First-principles data

We ran rev-vdW-DF2 on ZrSn4S8Se2 (P3m1) (+1% (0001) biaxial strain) and found that its calculated smallest valence-to-conduction band gap at the same k-point is 1.039 eV.
When W2Mo2Ge3Si5 (Pm) (+3% uniaxial strain along [010]) is calculated with MACE-MPA-0 (machine-learned potential), the average volume per atom is 14.5 Å3/atom.
In experiments on GaN (hexagonal, P63mc), the static permittivity is 9 (298 K). When GaN (R-3m) is calculated with DFT-PBE (remark: doubtful), the ε(0) is 11.9.
When BaTlSiH (P3m1) is calculated with DFT-PBEsol (remark: without LO-TO splitting), the highest Γ-point phonon frequency is 753 1/cm.